At the HSE level, interstitial H near the pseudomorphic In0.5Ga0.5P/GaAs(001) interface (depth 4.2 Å in GaAs from interface 1, 1 As + 1 Ga neighbours for q = +1, 1 Ga for q = -1) (remark: one site in one model; this method missed its lab check) shows a 75As isotropic hyperfine interaction at the main spin-bearing atom, charge state 0 of 324.1 MHz.
At the HSE level, a Ga vacancy near the interface of Al2O3 on Ga-terminated GaAs(001) (6.1 Å into the GaAs from interface 1, the upper cation-terminated (001) face of GaAs against Al2O3, at a site bonded to 4 As) (remark: one site in one model; this method missed its lab check) shows a 75As isotropic hyperfine interaction at the main spin-bearing atom, charge state -2 of 380.1 MHz.
According to HSE, a Ga vacancy with added 3 H near the interface of Al2O3 on As-terminated In0.5Ga0.5As(001) (at a depth of 5.4 Å in In0.5Ga0.5As, measured from interface 1 between its upper As-terminated (001) face and Al2O3) (remark: one site in one model; this method missed its lab check) has a 75As isotropic hyperfine interaction at the main spin-bearing atom, charge state +1 of 324.0 MHz.